First-principles data

TASK run on F3 Ge1 H1 in P63, at 8 GPa finished: calculated energy gap = 8.62 eV
GW (G0W0@PBEsol) run on F8 In1 Nb1 in Amm2 finished: calculated energy gap = 7.09 eV
PBE0@PBE run on Al2 Nb1 O8 Ta1 in Pnc2, at 12 GPa finished: calculated energy gap = 5.83 eV
GGA-PBEsol run on Ni1 P3 Si2 in Imm2, -1.5% uniaxial strain along [001] finished: calculated energy gap = 0.00 eV